Calculated properties

Q: What does r2SCAN ΔSCF on r2SCAN+rVV10 geometries give for a surface Y atom (bonded to 6 O, and to Cl of the adsorbate; 1.4 Å below the adsorbate-free surface's top heavy atom) beside the adsorbed product of the step O-H* + TiCl4 → O-TiCl3* + HCl on hydroxylated bixbyite Y2O3(111), with 3.1 bridging OH per nm² (coverage 0.52 per nm²) (remark: its lab check passed, but had no case like this; the product may have lower forms; less sure for a transition metal in a compound)?
A: The ΔBE(Y 3d5/2) vs. the substrate peak is 0.65 eV, the initial-state Y 3d5/2 chemical shift referenced to the substrate signal is 0.68 eV and the Y 3d5/2 core-level shift from the substrate line (final-state part only) is -0.03 eV.